A B atom (bonded to 3 F, and to N of the surface) of intact adsorbed BF3 on clean, distorted cubic TaN(100) surface (adsorbed at an areal density of 0.65/nm²) was studied in r2SCAN+rVV10 (remark: the thin slab distorts; the surface is metastable, as it has a lower form), where its shortest bond length B-F equals 1.34 Å, its longest bond length B-F equals 1.49 Å, its bond length B-N (to the surface) equals 1.50 Å and its height above the adsorbate-free surface's top heavy atom equals 1.6 Å.